Simulation summary

Task: estimate the GGA-PBE result for In substituting for Cd in CdAl2O4 (I41/amd) (1 in 4).
Answer: a 6.012 Å, length of lattice vector c 8.502 Å, average bond length at the dopant site (4 nearest neighbors) 2.117 Å and lattice volume change on a per-atom basis 0.928 %

Q: What does PBE+D3(BJ) give for an ultrathin sheet of ordered SnS₁.₅Se₀.₅ (Pmc2₁) (1 ML) (remark: doubtful)?
A: The electron affinity (EA) is 5.14 eV.

Task: estimate the PBE0 result for Lu₃ScGa₂Al₂O₁₂ (R3) (remark: doubtful: it includes the strain energy of another functional's geometry).
Answer: mixing energy relative to Lu₂GaAlO₆ and Sc₂GaAlO₆ in the R3 structure 6.038 meV atom⁻¹

Q: What does GGA-PBE give for the (001) surface of bismuth selenochloride (BiSeCl) (Pnma) (7.8 Å thick)?
A: The surface energy σ is 0.07 J/m^2.

Task: estimate the GGA-PBE result for titanium nitride (TiN).
Answer: DOS near E_F (about ±0.2 eV) 0.422 states/eV per atom and Fermi-surface average of v_F 7.051 10⁵ m/s

Task: estimate the MACE-MPA-0 (machine-learned potential) result for the (101̄0) surface of palladium ditelluride (PdTe₂) (P3̄m1) (14.0 Å thick).
Answer: surface energy σ 0.29 J/m^2

Q: What does r²SCAN give for Fe3Co4Ni5 (Pmmm) (remark: doubtful: it includes the strain energy of another functional's geometry)?
A: The E_f is -0.09 eV atom⁻¹.

Q: What does LDA give for the (100) surface of CoFe (Cmmm) (8.3 Å film)?
A: The net magnetic moment μ is 2.15 μ_B/atom.

Task: estimate the GGA-PBE result for Y₂ScAlO₆ (R3̄).
Answer: calculated density 4.931 g/cc, average nearest-neighbour interatomic distance 2.006 Å, a 5.520 Å, length of lattice vector c 13.24 Å and avg. distance from Y to its 3 NNs 2.233 Å

Task: estimate the GGA-PBEsol result for PtSeS (P21/c).
Answer: calculated density 7.857 g/cc, average nearest-neighbour interatomic distance 2.291 Å, a 5.640 Å, cell length b 8.295 Å, length of lattice vector c 5.533 Å and β (conventional cell) 90.87 °

Q: What does r2SCAN+rVV10 give for In_Si (site 2 of 3) in wollastonite (calcium metasilicate) (P1̄) (1 in every 6 substituted) (remark: doubtful: it includes the strain energy of another functional's geometry)?
A: The substitutional energy is 8.19 eV.

Q: What does GGA-PBEsol give for Sc_Hf in SrHfSb₄ (Aem2) (1 in every 4 substituted)?
A: The DOS near E_F (about ±0.4 eV) is 0.453 states/eV per atom.

Q: What does SevenNet-0 (machine-learned potential) give for Nb_Mo in W₂MoSi₆ (C222) (1 in every 4 substituted)?
A: The substitutional energy is -0.21 eV.

Task: estimate the SevenNet-l3i5 (machine-learned potential) result for neutral v_As (next to 6 Ag and 3 Na) in Na₃Sc₃Ag₆As₄P₂ (P321) (36-atom host supercell, chemical potentials taken from the elemental phases).
Answer: defect formation enthalpy ΔH_f 1.28 eV

Task: estimate the GGA-PBEsol result for a neutral Mo vacancy in alpha-MoB2 (P6/mmm) (24-atom cell, B-rich).
Answer: defect formation enthalpy ΔH_f -0.61 eV

Task: estimate the GGA-PBEsol result for the (110) zinc-blende gallium nitride surface (F4̄3m) (11.1 Å thick).
Answer: electron affinity (EA) 4.25 eV
Experimentally, GaN (P63mc) has an electron affinity of 4.06 eV (approximate).